bare monoclinic-phase HfO2 (001) substrate, surface Hf atom (bonded to 5 O, and to Cl of the adsorbate; 0.9 Å below the adsorbate-free surface's top heavy atom; Hf-O 1.97 to 2.45 Å, Hf-adsorbate Cl 2.76 Å; one of 2 alike) beside reacted Si2Cl6 (split into Cl4Si2 (on O) and 2 × Cl (on Hf)), at a coverage of 0.95/nm² by r²SCAN ΔSCF on r²SCAN+rVV10 geometries (remark: its lab check passed, but had no case like this; the surface is metastable, as it has a lower form; other products may be lower; less sure for a transition metal in a compound) → ΔEB(Hf 4f7/2) relative to the substrate line -0.30 eV, ΔBE_initial(Hf 4f7/2) vs. substrate peak -0.44 eV, Hf 4f7/2 core-level shift from the substrate line (final-state part only) 0.14 eV